Calculated properties

At the PBEsol on r2SCAN geometries level, amorphous Pd$_{80}$Si$_{20}$ with one added La atom (relaxed from the largest voids, mean over sites) (remark: not checked against measurements; a learned potential made the glass; other atoms move most in some hops) shows a solution energy at the easiest hop's saddle (against bulk La) of -0.73 eV.

At the r2SCAN meta-GGA level, amorphous W$_2$C with one added Si atom (relaxed from the largest voids, mean over sites) (remark: this method missed its lab check; a learned potential made the glass; an estimate, as the glass settled further at some sites; the glass settled further at some sites; other atoms move most in some hops; single hops understate the barrier to diffusion) shows a solution energy at the easiest hop's saddle (against bulk Si) of 2.29 eV.

According to PBEsol on r2SCAN geometries, amorphous Ru$_{50}$Ta$_{50}$ with one added Bi atom (relaxed from the largest voids, mean over sites) (remark: not checked against measurements; a learned potential made the glass; some hops don't start from their lowest state) has a solution energy at the easiest hop's saddle (against bulk Bi) of 3.25 eV.

According to RPBE on r2SCAN geometries, amorphous Cu$_{50}$Zr$_{50}$ with one added Sn atom (relaxed from the largest voids, mean over sites) (remark: not checked against measurements; a learned potential made the glass; other atoms move most in some hops) has a solution energy at the easiest hop's saddle (against bulk Sn) of 0.65 eV.

According to RPBE on r2SCAN geometries, amorphous W$_2$N with one added Y atom (relaxed from the largest voids, mean over sites) (remark: the same calculation in r2SCAN missed its lab check; a learned potential made the glass; a lower path may be missing; an estimate, as the glass settled further at some sites; single hops understate the barrier to diffusion) has a solution energy at the easiest hop's saddle (against bulk Y) of 1.02 eV.

At the r2SCAN meta-GGA level, amorphous TaN with one added Ga atom (relaxed from the largest voids, mean over sites) (remark: this method missed its lab check; a learned potential made the glass; the glass settled further at some sites; an estimate, as the glass settled further at some sites; single hops understate the barrier to diffusion) shows a solution energy at the easiest hop's saddle (against bulk Ga) of 3.08 eV.